Simulation summary

| Formula | Symmetry | Functional | net magnetization [μB per atom] |
|---|---|---|---|
| V3Co5Ni4 | C2/m | r²SCAN | 0.26 |
| orthorhombic RbAs | No. 19 | GGA-PBE | 0.00 |